Simulation summary

We ran DFT (PBEsol) on the (100) face of RhRuSi2Sr (I-4m2) (6.2 Å thick film) and found that its surface energy is 1.87 J/m2.
We ran LDA+U on the (111) surface of CmO2 (Fm-3m) (9.3 Å film) and found that its largest spin moment on one atom is 6.103 μB.
When the (100) face of Cd5Se3Te2 (I-4m2) (8.8 Å thick film) is calculated with DFT-LDA, the ionization energy is 5.55 eV.
We ran DFT (r2SCAN) on vanadium-site W in AgVZr (P4/nmm) (1/8 substitution) and found that its density of states within about 0.4 eV of the Fermi level is 0.834 states/eV per atom.
When a sheet of PS2Ti2 (R-3m) (3-layer slab) is calculated with optB88-vdW, the work function is 5.85 eV.
We ran HSE12s on Ag10AsPZn2 (I4/mmm) and found that its theoretical band gap is 0.00 eV.
When Ge6ScSi6Y3 (Cm) is calculated with DFT (r2SCAN), the bulk modulus is 87 GPa.
When Sb-site Pb in RhSb2Zr6 (P31m) (1/6 substitution) is calculated with DFT (r2SCAN), the lattice constant a is 7.890 Å, the lattice constant c is 3.653 Å, the mean distance from the doped site to its 9 nearest neighbours is 3.046 Å and the change in volume per atom is 0.489 %.
We ran rVV10 on a neutral Ge vacancy defect (site 1 of 3) in Ge5Te6 (C2/m) (calculated in a cell of 33 atoms) and found that its density of states within about 0.4 eV of the Fermi level is 0.589 states/eV per atom.
We ran hybrid DFT (HSE06) on a neutral N vacancy defect in GaHf3N (Cmcm) (30-atom supercell, referenced to the pure elements) (remark: doubtful: it includes the strain energy of another functional's geometry) and found that its formation energy is 4.41 eV.
When Cu4P3Se4 (P-1) is calculated with DFT-LDA, the theoretical widest gap near the Fermi level is 0.784 eV and the theoretical gap between filled and empty levels is 0.784 eV.
When GeSc3Te2 (Fddd) is calculated with DFT-LDA (remark: doubtful: it includes the strain energy of another functional's geometry), the formation energy is -1.19 eV/atom.